Computed values

At the rVV10 level, Hf2TiSb (P4/mmm) shows a magnetization M of 0.00 μB/atom.
According to HSE06 hybrid DFT, trigonal NiAuBi2 (#164) (on the lattice of NiAuSn2) has a calculated bandgap of 0.00 eV.